DFT results

Within CCSD(T)//ωB97X-D3(BJ), H⁺ fragment ion production via e⁻ + AlHFCl → AlFCl + H⁺ + 2e⁻ in the gas phase (remark: not checked against measurements) is found to have a thermodynamic threshold energy at 0 K of 17.23 eV.

Within r2SCAN-D4//ωB97X-D3(BJ), the reaction WOBr3(g) + e⁻ → WOBr2⁺(g) + Br(g) + 2e⁻ (remark: not checked against measurements) is found to have a thermodynamic threshold energy at 0 K of 11.67 eV.

the gas-phase dissociative electron attachment e⁻ + nOctSH → CH3CH2CH2CH2CH2CH2CH2CHSH⁻ + H (parent molecule: 1-octanethiol) was studied in ωB97M-V//ωB97X-D3(BJ) (remark: not checked against measurements), where its thermodynamic threshold energy at 0 K equals 3.30 eV.

the gas-phase dissociative electron attachment e⁻ + H3PO4 → PO(OH)2 + OH⁻ (parent molecule: phosphoric acid) was studied in ωB97M-V//ωB97X-D3(BJ) (remark: not checked against measurements), where its thermodynamic threshold energy at 0 K equals 3.48 eV.

Within PBE0-D3(BJ)//ωB97X-D3(BJ), the reaction MoOClI(g) + e⁻ → MoClI⁺(g) + O(g) + 2e⁻ (remark: not checked against measurements) is found to have a thermodynamic threshold energy at 0 K of 14.76 eV.

Within CCSD(T)//ωB97X-D3(BJ), the dissociation of an isolated SiFCl2Br molecule into SiFClBr and Cl⁻ upon capture of a free electron (remark: not checked against measurements) is found to have a thermodynamic threshold energy at 0 K of 1.23 eV.

Within CCSD(T)//ωB97X-D3(BJ), the gas-phase dissociative ionization e⁻ + [LiI]2 → LiI⁺ + LiI + 2 e⁻ (remark: not checked against measurements) is found to have a thermodynamic threshold energy at 0 K of 10.07 eV.

Within ωB97M-V//ωB97X-D3(BJ), the gas-phase dissociative ionization e⁻ + Ir(acac)(cod) → Ir(cod) + acac⁺ (rearranged) + 2 e⁻ (acac: acetylacetonato, cod: 1,5-cyclooctadiene) (remark: not checked against measurements) is found to have a thermodynamic threshold energy at 0 K of 13.43 eV.

the F-loss channel forming ZrF2(NH2)⁻ in DEA to gaseous ZrF3(NH2) was studied in r2SCAN-D4//ωB97X-D3(BJ) (remark: not checked against measurements), where its thermodynamic threshold energy at 0 K equals 6.19 eV.

the gas-phase dissociative ionization e⁻ + InMe(NEtMe) → In(NEtMe) + CH3⁺ + 2 e⁻ was studied in PBE0-D3(BJ)//ωB97X-D3(BJ) (remark: not checked against measurements), where its thermodynamic threshold energy at 0 K equals 10.79 eV.

the gas-phase dissociative ionization e⁻ + GeCl2(OMe) → GeCl2⁺ + OCH3 + 2 e⁻ was studied in ωB97M-V//ωB97X-D3(BJ) (remark: not checked against measurements), where its thermodynamic threshold energy at 0 K equals 11.71 eV.

the gas-phase ion-pair formation e⁻ + Al(EtCp)Me → AlMe⁺ + EtCp⁻ + e⁻ was studied in ωB97M-V//ωB97X-D3(BJ) (remark: not checked against measurements), where its thermodynamic threshold energy at 0 K equals 7.93 eV.